formula	system	method	remark	energy referenced to oxygen adsorbed on the surface [eV]
interstitial O in the subsurface of Si/Ti-terminated Ti$_{5}$Si$_{3}$(0001)	2 O* per cell, areal density 4.2 nm⁻², weakest-binding one moved to its minimum-energy site 2.15–4.3 Å under the surface, other O* staying adsorbed	rev-vdW-DF2	this method missed its lab check on pure metals; run without spin, though it may be magnetic	-2.38
subsurface interstitial O under the Ru(10-11) surface	the most weakly bound atom of an adsorbed layer of 4.5 O atoms/nm² (3 per cell), with the others left on the surface, most stable site 2.15 to 4.3 Å deep	BEEF-vdW on rescaled rev-vdW-DF2 geometries	the same calculation in rev-vdW-DF2 missed its lab check on pure metals	3.82
subsurface interstitial O under the Si-terminated Mo3Si(110) surface	the most weakly bound atom of an adsorbed layer of 10.3 O atoms/nm² (7 per cell), with the others left on the surface, most stable site 2.15 to 4.3 Å deep	RPBE on rescaled rev-vdW-DF2 geometries	the same calculation in rev-vdW-DF2 missed its lab check on pure metals	3.23
subsurface O_i in Rh(100)	adsorbate density 5.2 O nm⁻² (3/cell), lowest-energy subsurface position of the weakest-bound atom for depths down to 2.15 Å, remaining adsorbates on the surface	RPBE on rescaled rev-vdW-DF2 geometries	the same calculation in rev-vdW-DF2 missed its lab check on pure metals	1.48